Crystal; Symmetry; Functional; Result
Y5Ni3; P63/mcm; DFT (r2SCAN); "optical dielectric constant (real part, 633 nm) -1.5; imaginary part of the relative permittivity at 633 nm 19"
CuAg₂Zn; Imm2, No. 44; DFT (r2SCAN); "unscreened plasma energy of the conduction electrons 8.09 eV; smallest principal Drude plasma energy ħω_p 7.56 eV; plasmonic FOM (−Re ε/Im ε) at 633 nm 5.4; solar absorptivity of the opaque material 14 %; VLT (10 nm film) 51 %; hyperbolic spectral bandwidth Δ(ħω) 0.00 eV"
C₁₁H₁₁N₃S₂; P1̄, No. 2; r2SCAN+rVV10 shifted to the HSE06 gap; "long-wavelength refractive index 1.86; ion-clamped dielectric constant 3.45; n(589 nm) 1.92; long-wavelength birefringence 0.196; birefringence (λ = 589 nm) 0.224; Abbe coefficient 18"
HfZrSi₄; Amm2, No. 38; DFT (r2SCAN); "EFG tensor eigenvalue Vzz for Hf 2.22 ×10²¹ V/m²; ηQ(Hf) 0.01; absolute value of the nuclear quadrupole coupling constant of hafnium 181 MHz; highest pure quadrupole resonance frequency of hafnium 38.7 MHz; EFG tensor eigenvalue Vzz for Zr -1.11 ×10²¹ V/m²; ηQ(Zr) 0.06"